Computed values

1. PdP3 (space group Im-3), (100) surface, ending in P over P and Pd and, on the other side, ending in P over Pd: DFT-r2SCAN surface energy γ̄ (mean of top and bottom surfaces) 0.79 J/m², mean surface stress (f$_{xx}$ + f$_{yy}$)/2 (tension positive) 0.1 N/m